Al1 B2 In1 P4 in Pmm2, at 10 GPa
functional: HSE06
calculated band gap: 0.72 eV